CoNiIr (P3m1); PBEsol+DMFT; long-time d-shell moment in the paramagnet (maximum over sites) 0.725 Bohr magnetons; largest instantaneous d-shell magnetic moment 1.611 Bohr magnetons; quasiparticle mass enhancement 1.858
C6 Mn23 (No. 225), 4.5 GPa; PBEsol+DMFT; long-time d-shell moment in the paramagnet (maximum over sites) 1.074 Bohr magnetons; largest instantaneous d-shell magnetic moment 2.291 Bohr magnetons; quasiparticle mass enhancement 1.677